Calculated properties

Within PBEsol0, Li2TaNbO6 (space group R3) is found to have a computed bandgap energy of 5.66 eV.